{"formula": "Au4Pt5", "sg": "I4/mmm, No. 139", "xc": "BEEF-vdW", "calculated energy gap [eV]": 0.0}
{"formula": "BaPtO3", "sg": "P63mc", "xc": "HSEsol+SOC", "calculated energy gap [eV]": 3.5}